DFT results

When a neutral Ge interstitial in La2Ni2GeAs in P-6m2 (24-atom cell) is calculated with PBEsol, the N(E) within ~0.4 eV of EF is 0.597 states/eV per atom.
We ran HSE03 on Y₆Se₂S₃ in C2/m and found that its N(E) within ~0.4 eV of EF is 0.526 states/eV per atom.